{"compound": "AlH3(N(CH3)3) adsorbed on Al/Ni-terminated NiAl(110) precovered with 3.7 (Cp) per nm²", "system": "supercell area of 1.64 nm²", "method": "rev-vdW-DF2", "remark": "this method missed its lab check on clean surfaces; the layer rearranges into a higher form than its reference, and a lower one may exist; the clean surface's cell may differ in width", "ΔΔE_ads vs. clean surface (positive = weaker binding) [eV]": 0.86}
{"compound": "gaseous Cu(nacnac)(OH2)", "system": "name: aqua(N,N'-dimethyl-2,4-pentanediiminato)copper", "method": "binary-encounter-Bethe (BEB) theory on Hartree-Fock orbitals with an ωB97M-V threshold", "remark": "not checked against measurements", "Maxwellian electron-impact ionization rate coefficient at Te = 2 eV [m³/s]": 1.7e-15, "Maxwellian electron-impact ionization rate coefficient at Te = 3 eV [m³/s]": 8.1e-15, "Maxwellian electron-impact ionization rate coefficient at Te = 5 eV [m³/s]": 3.9e-14, "Maxwellian electron-impact ionization rate coefficient at Te = 10 eV [m³/s]": 1.8e-13}
{"compound": "hydroxylated α-cristobalite SiO2(101) with 4.9 single silanols per nm²", "system": "reaction O-H* + Ni(dmap)2 → O-Ni(dmap)* + Hdmap (first ligand exchange; dmap = 1-dimethylamino-2-propoxo), 1.63 nm² supercell", "method": "HSE06-D3(BJ)//r²SCAN+rVV10", "remark": "not checked against measurements", "adsorption energy before reaction, E(adsorbed) − E(separated) [eV]": -1.85, "energy of the separated products relative to the separated reactants [eV]": -0.50, "reaction energy from separated reactants to separated products, best site found [eV]": -0.71, "reaction energy from separated reactants to adsorbed products, before desorption [eV]": -1.91, "energy cost of desorbing the gaseous product from the surface [eV]": 1.42}
{"compound": "entrance-channel complex of the gas-phase RuF5 + CH3 → RuF4 + CH3F abstraction", "system": "quintet", "method": "ωB97M-V//ωB97X-D3(BJ)", "remark": "not checked against measurements", "relative enthalpy at 298 K (vs. separated reactants) [kJ/mol]": -94.6}
{"compound": "amorphous InGaO_x (In/Ga = 2/1)", "system": "O atom (bonded to 2 In and 2 Ga; 3.38 Å from the defect) at an O vacancy holding one H (charge -1; as H on metal; the missing O was bonded to 4 In; nearest metals In at 2.0 Å, In at 2.2 Å, In at 2.4 Å, In at 2.6 Å and Ga at 3.4 Å)", "method": "r2SCAN", "remark": "not checked against measurements; a learned potential made the glass; it may ionize in a larger cell; metals trap two of the electrons, and in HSE06 such forms are almost never as stable as charge +1; includes a lasting rearrangement of the glass; without the cell's charged background, about 0.2 eV higher per unit of positive charge; with the core hole its sign may differ", "initial-state O 1s core-level shift (CLS) from the mean O binding energy in the defect-free film [eV]": 0.20, "O 1s BE shift (initial state only, same atom, defective minus pristine) [eV]": 0.15}
{"compound": "Si(100)-(2×1), with one Cl on each dimer atom", "system": "recoil ejection of SiCl from the surface, kick 50° from the outward normal at a random open azimuth to the group SiCl as a whole, which has 3 Si-Si bonds to the surface and whose Si lies 1.94 Å below the highest atom, 1.18 nm² cell at 0 K", "method": "r²SCAN molecular dynamics", "remark": "not checked against measurements", "outward translational energy of desorbed SiCl2 (estimated, 9.059 eV recoil) [eV]": 0.18, "outward translational energy of desorbed SiCl2 (estimated, 11.38 eV recoil) [eV]": 1.34, "outward translational energy of desorbed SiCl2 (estimated, 14.04 eV recoil) [eV]": 1.88}
{"compound": "short-circuited metal-ferroelectric-metal capacitor with (001)-oriented Pca21 Hf0.5Zr0.5O2 and RuAl(110) electrodes", "system": "8 cation monolayers, ordered alloy, CsCl-type RuAl adapted to the film's in-plane lattice, sharp single-domain model, polarization taken relative to cubic fluorite, top interface with 1/2 additional F per outermost cation, polarization pointing from the top interface toward the bottom", "method": "PBEsol on r²SCAN+rVV10 geometries", "remark": "not checked against measurements", "electron barrier shift ΔΦe at the upper interface (nonstoichiometric minus stoichiometric) [eV]": -0.06}
{"compound": "6-atom Fe nanocluster on ML h-BN", "system": "lowest-energy isomer identified, without surface reaction", "method": "r²SCAN+rVV10", "remark": "this method missed its lab check", "energy gain per atom on clustering of isolated adatoms (positive if clustering is favorable) [eV]": 2.18, "single-atom removal energy, referenced to an isolated adatom on the surface [eV]": 3.17, "formation energy per metal atom (reference: bulk metal) [eV]": 2.32, "per-atom atomisation energy of the adsorbed cluster into gas-phase atoms, leaving the clean slab [eV]": 2.57, "fragmentation energy, N → 4 + 2 atoms, both fragments adsorbed [eV]": 4.55, "fragmentation energy, N → 3 + 3 atoms, both fragments adsorbed [eV]": 4.98}
{"compound": "wurtzite AlN", "space_group": "P63mc", "system": "Y on Al's site next to Y on Al's site, charge -1, spin 1/2, about Cs symmetry, nucleus: Al with 4 N at 1.86 to 1.94 Å, 3.08 Å from the atom with the most spin", "method": "HSE06", "atomic spin population (Voronoi partitioning) [electrons]": 0.140, "Ns↑ − Ns↓ in the atom's PAW sphere [electrons]": 0.004, "site-projected net spin of p character (PAW sphere) [electrons]": 0.017, "d-projected spin magnetization within the atom's PAW sphere [electrons]": 0.013}
{"compound": "surface reaction SiH2Cl2_ad → SiH2Cl_ad + Cl_ad on Si-terminated WSi2(112) (tetragonal phase) in the presence of 18.5 coadsorbed W per nm²", "system": "supercell area of 1.24 nm²", "method": "harmonic transition-state theory on optB88-vdW//rev-vdW-DF2", "remark": "the same calculation in rev-vdW-DF2 missed its lab check on clean surfaces' barriers; an adsorbed state may be short-lived; the layer is metastable; only an estimate, as no saddle converged; further bonds break past the saddle", "log10 of the site-normalized backward rate constant in s⁻¹ at unit coverages, 300 °C": 1.4}
{"compound": "Ti3SiC2 (titanium silicon carbide)", "space_group": "P63/mmc, hexagonal", "system": "interstitial oxygen (O_i) diffusion, in its equilibrium configuration O kicks out a host C atom and occupies its site", "method": "PBEsol on rescaled r²SCAN geometries", "remark": "not checked against measurements; the lowest interstitial has a host atom off its site, which may take a high barrier to reach; reaching this path from the most stable site may cost more", "diffusion barrier in the (001) plane without zero-point correction [eV]": 1.34, "Em in the (001) plane (incl. r2SCAN ZPE) [eV]": 1.32}
{"compound": "amorphous GaZnO_x (Ga/Zn = 5/1)", "system": "O atom (bonded to 3 Ga; 3.17 Å from the defect) (the lower in shift of 2 such) at an O vacancy (charge +2; the missing O was bonded to 3 Ga; nearest metals Ga at 1.9 Å, Ga at 2.8 Å, Ga at 2.9 Å, Ga at 3.1 Å and Ga at 3.6 Å)", "method": "r2SCAN", "remark": "not checked against measurements; a learned potential made the glass; includes a lasting rearrangement of the glass; without the cell's charged background, about 0.2 eV higher per unit of positive charge; with the core hole its sign may differ", "initial-state O 1s core-level shift (CLS) from the mean O binding energy in the defect-free film [eV]": 0.14, "O 1s BE shift (initial state only, same atom, defective minus pristine) [eV]": 0.17}
{"compound": "Ti(0001) (clean surface)", "system": "surface Ti atom (bonded to H and 9 Ti; 0.1 Å below the adsorbate-free surface's top heavy atom; one of 2 alike) beside the adsorbed product of the step SiH4 → SiH3* + H*, at a coverage of 0.84/nm²", "method": "r²SCAN ΔSCF on r²SCAN+rVV10 geometries", "remark": "its lab check passed, but had no case like this; the product may have lower forms", "binding energy of the Ti 2p3/2 photoemission line (zero at the Fermi level, calibrated using one measured line) [eV]": 453.72, "Ti 2p3/2 core-level shift with respect to the substrate line [eV]": -0.01, "initial-state contribution to the substrate-referenced titanium 2p3/2 binding-energy shift [eV]": 0.16, "relaxation contribution to the Ti 2p3/2 chemical shift with respect to the substrate peak [eV]": -0.17}
{"compound": "monoclinic hafnium oxide", "space_group": "P21/c, monoclinic", "system": "defect pair of a vacancy on the oxygen sublattice and hafnium-site yttrium, 3-fold Hf-coordinated O site, mean distance 2.08 Å, total magnetic moment 0 μB for q = -1 and 1 μB for q = -2", "method": "DD-r²SCAN", "remark": "the pair isn't bound at some charges", "generalized coordinate change ΔQ, charge states -1/-2 [amu^½ Å]": 2.09, "peak atomic displacement for the -1/-2 charge-state pair [Å]": 0.12}
{"compound": "Ru (ruthenium)", "space_group": "P63/mmc, hexagonal", "system": "nickel atoms randomly occupying ruthenium lattice sites, c = 3.1/100 per lattice site, no phonons, direction-averaged", "method": "PBEsol + Kubo-Greenwood", "residual electrical resistivity [μΩ-cm]": 7.6, "ρ_res/c (c = defect concentration) [μΩ cm per % of sites]": 2.4}
{"compound": "amorphous ZnSnO3", "system": "reaction Zn-O + NH3 → Zn-NH2 + H-O of one molecule with one Zn-O bond, mean over 3 typical bonds", "method": "PBE0-D3(BJ) on r²SCAN+rVV10 geometries", "remark": "barely checked against measurements; a learned potential made the glass; probably about 0.2 eV too low, to judge by coupled cluster on molecules; the search is unsure in glasses with a metal; at some sites it includes a lasting rearrangement of the glass; at some sites the energy may include a settling of the glass", "saddle-point energy (isolated molecule + pristine glass taken as zero) [eV]": 1.70}
{"compound": "amorphous 2:1:3 indium-gallium-zinc oxide", "system": "O atom (bonded to 1 In and 3 Zn at 1.85 to 2.25 Å), melt-quench model no. 5, without defects", "method": "HSE06 on r²SCAN geometries", "remark": "such values missed their lab check; a learned potential made the glass", "¹⁷O quadrupole coupling C_Q (eQV_zz/h) [MHz]": 3.54}
{"compound": "NH-terminated TiN(111), with NH occupying all the next-layer N sites", "system": "gain peak (mostly the N-H stretch of weakly hydrogen-bonded NH bonded to three Ti) in the infrared difference spectrum (after less before, reacting groups only, field normal to the surface, 20 cm-1 line width) of the step N-H* + MoO2Cl2 → N-MoO2Cl* + HCl, 0.9 nm² surface cell", "method": "r²SCAN+rVV10", "remark": "such values missed their lab check in r2SCAN+rVV10; an idealized termination; the product may have lower forms", "ω_harm [cm^-1]": 3467}
{"compound": "the reaction Mo((CH3)3CN)2Cl2* → Mo(CH3C(CH2)(CH3)N)((CH3)3CN)Cl2* + H* on Mo(110) precovered with 14.3 Zn per nm²", "system": "1.75 nm² cell", "method": "rev-vdW-DF2", "r(C···H) of the scissile bond in the transition structure [Å]": 1.77, "ν‡ (magnitude of the imaginary frequency, fixed slab) [cm^-1]": 1062, "q_ads(TS), net Bader charge [e]": -1.13, "ZPE correction to the forward barrier [eV]": -0.20}
{"compound": "Rh(CH2CHCH2)(CO)2(g) + 3 NH3(g) → Rh(s) + 3 HCN(g) + 2 CO(g) + 11/2 H2(g)", "method": "rev-vdW-DF2", "remark": "this method missed its lab check, putting depositions too far uphill", "ΔE_elec of reaction [eV]": 7.46, "Gibbs free energy of reaction at 200 °C and 1 bar partial pressure of each gas [eV]": 2.13, "Gibbs free energy of reaction at 300 °C and 1 bar partial pressure of each gas [eV]": 1.29, "Gibbs free energy of reaction at 400 °C and 1 bar partial pressure of each gas [eV]": 0.44}
{"compound": "clean (010) face of beta-Ga2O3", "system": "etch step *GaF + HF(g) → *GaF-F + H (on 1 O), where F is shared with Ga (HF splitting its H-F bond; once the site has reacted with 1 HF), cell area 1.37 nm²", "method": "r²SCAN+rVV10", "remark": "a surface atom is also pulled from its site; the surface is metastable, as it has a lower form; charges from the smooth valence density", "combined Bader charge of the atoms originally in the gas phase, with the products still adsorbed [e]": -0.06}
{"compound": "cubic yttrium oxide", "system": "yttrium–oxygen divacancy, charge 0, spin 1/2, on the Y site with 6 O at a mean 2.28 Å, about C1 symmetry, nucleus: Y with 6 O at 2.12 to 2.39 Å, 2.39 Å from the atom with the most spin", "method": "HSE06", "remark": "this charge is never the stable one", "atomic spin population (Voronoi partitioning) [electrons]": -0.006, "Ns↑ − Ns↓ in the atom's PAW sphere [electrons]": -0.001, "site-projected net spin of p character (PAW sphere) [electrons]": -0.004, "d-projected spin magnetization within the atom's PAW sphere [electrons]": -0.007}
{"compound": "GaP (gallium phosphide)", "system": "defect pair of a hydrogen interstitial defect and gallium-site magnesium, net charge -1, electron spin 1/2, roughly Cs local symmetry", "method": "r²SCAN on HSE06 geometries", "remark": "this charge is never the stable one", "total net spin on gallium atoms [electrons]": 0.36, "total net spin on hydrogen atoms [electrons]": 0.21, "total net spin on magnesium atoms [electrons]": 0.03, "total net spin on phosphorus atoms [electrons]": 0.40}
{"compound": "a-HfO2/1L-WS2 heterostructure", "system": "W atom (bonded to 5 S at 2.37 to 2.40 Å; 2.3 Å from the defect's centre; 3.0 Å into the monolayer WS2 from the other interface) at an S vacancy (charge 0; 1.5 Å into the monolayer WS2 from the interface) in a stack", "method": "PBEsol ΔSCF on HSE06+D3(BJ) geometries", "remark": "atoms' shifts narrowly missed their lab check; one small model of the interface", "W 4f core-level binding energy shift, referenced to the mean line inside monolayer WS2 without the defect [eV]": -0.12, "initial-state part of the W 4f shift (relative to the mean line inside the monolayer WS2 without the defect) [eV]": -0.06, "final-state (screening) part of the W 4f shift (relative to the mean line inside the monolayer WS2 without the defect) [eV]": -0.06}